Computed values

r²SCAN+rVV10 run on SrF2(110)/CaS(100) interface finished: work per unit area to separate the interface into two free surfaces = 0.86 J/m², d_min (film–substrate) = 2.43 Å, interface dipole Δ = -1.87 eV
HSE06 with spin–orbit coupling run on AlGaN (Al content 56.25%)/GaN heterojunction, pseudomorphic on GaN(0001) (remark: this method failed a lab check: barrier for holes) finished: valence band discontinuity ΔEv (positive if higher in the first layer) = -0.347 eV